{"formula": "ordered Sc2Hf0.5Zr0.5O5", "sg": "Amm2", "case": "-1.5% biaxial strain in the (001) plane, other dimensions held", "xc": "DFT (PBEsol)", "remark": "doubtful: the differences between the cells may be largely numerical noise or rounding", "hole effective mass (harmonic mean over directions) [mₑ]": 1.532}
{"formula": "ordered Mg2Cd0.5Hg0.5As2", "sg": "Pm", "xc": "vdW-DF-cx", "remark": "doubtful: the gap is so narrow that the bands may be inverted", "hole effective mass (harmonic mean over directions) [mₑ]": 0.938}
{"formula": "ordered Ge0.25Si0.75", "sg": "P3m1", "xc": "r2SCAN meta-GGA", "hole effective mass (harmonic mean over directions) [mₑ]": 0.214}
{"formula": "BaPbZr2O6", "sg": "P4/mmm", "case": "+3% uniaxial strain along [110]", "xc": "DFT (PBEsol)", "remark": "doubtful", "hole effective mass (harmonic mean over directions) [mₑ]": 1.536}
{"formula": "ScAl3N4", "sg": "Cm", "case": "+1% biaxial strain in the (100) plane", "xc": "r2SCAN meta-GGA", "hole effective mass (harmonic mean over directions) [mₑ]": 2.463, "energy relative to the unstrained structure [meV/atom]": 2.263, "⟨σ∥⟩ (tension positive) [GPa]": 3.276}
{"formula": "ordered Mg0.2Cd0.8Se0.4Te0.6", "sg": "I-4m2", "case": "+1.5% uniaxial strain along [110], other dimensions held", "xc": "DFT-LDA", "hole effective mass (harmonic mean over directions) [mₑ]": 0.175, "energy relative to the unstrained structure [meV/atom]": 1.327, "uniaxial stress (tension positive) [GPa]": 0.919}
{"formula": "InAlN2", "sg": "Cm", "case": "+3.6% uniaxial strain along [010], other dimensions held", "xc": "DFT (PBE)", "hole effective mass (harmonic mean over directions) [mₑ]": 0.387, "energy relative to the unstrained structure [meV/atom]": 13.00, "uniaxial stress (tension positive) [GPa]": 8.729}
{"formula": "YF3", "sg": "Pm-3m", "xc": "DFT-LDA", "remark": "doubtful", "hole effective mass (harmonic mean over directions) [mₑ]": 4.010}
{"formula": "YAl3O6", "sg": "R3", "case": "on the lattice of InAl3O6", "xc": "DFT-LDA", "remark": "doubtful", "hole effective mass (harmonic mean over directions) [mₑ]": 1.952}
{"formula": "Bi2Te2S", "case": "sheet, +3.6% uniaxial strain along a shortest lattice vector", "xc": "PW91", "hole effective mass (harmonic mean over directions) [mₑ]": 0.255}
{"formula": "ordered Cd0.2Zn0.8S", "sg": "R3m", "case": "+1% uniaxial strain along [0001]", "xc": "DFT (PBEsol)", "hole effective mass (harmonic mean over directions) [mₑ]": 0.516, "energy relative to the unstrained structure [meV/atom]": 0.633, "uniaxial stress (tension positive) [GPa]": 1.144}
{"formula": "mullite-type Bi2Al4O9", "case": "+2% biaxial strain in the (001) plane", "xc": "DFT (PBE)", "remark": "doubtful", "hole effective mass (harmonic mean over directions) [mₑ]": 2.398}
{"formula": "cubic K2TeCl6", "case": "at 2 GPa", "xc": "DFT (PBEsol)", "hole effective mass (harmonic mean over directions) [mₑ]": 1.488}
{"formula": "Cs3Tl2Cl5", "sg": "P4/mmm", "xc": "DFT (PBE)", "hole effective mass (harmonic mean over directions) [mₑ]": 2.208}
{"formula": "NaLaZr2O6", "sg": "Amm2", "xc": "DFT (PBEsol)", "hole effective mass (harmonic mean over directions) [mₑ]": 1.436}
{"formula": "Mg2CdZn2Se5", "sg": "Imm2", "xc": "r2SCAN+D3(BJ)-ATM", "hole effective mass (harmonic mean over directions) [mₑ]": 0.478}